Simulation summary

Q: What does r²SCAN give for Sc3AlN4 in P4/mmm (remark: without LO-TO splitting)?
A: The top optical phonon is 773 cm⁻¹.

Q: What does PET-OMat-S (machine-learned potential) give for Li2Ag4PtNi in R-3m (remark: without LO-TO splitting)?
A: The top optical phonon is 332 cm⁻¹.

Q: What does PET-MAD-S 1.6+D3(BJ) (machine-learned potential) give for KLiAu2S2 in Amm2 (biaxially strained by +0.8% in the (001) plane) (remark: without LO-TO splitting)?
A: The top optical phonon is 338 cm⁻¹.

Task: estimate the MACE-MPA-0 (machine-learned potential) result for an atomically thin sheet of BiSbSe2Te (biaxial in-plane strain ε = +3%) (remark: without LO-TO splitting).
Answer: top optical phonon 185 cm⁻¹